Calculated properties

crystal; symmetry; functional; one-dimensional r.m.s. amplitude of vibration of scandium atoms at 0 K [Å]; one-dimensional r.m.s. amplitude of vibration of iodine atoms at 0 K [Å]
ScI3; R-3; r²SCAN+rVV10; 0.052; 0.046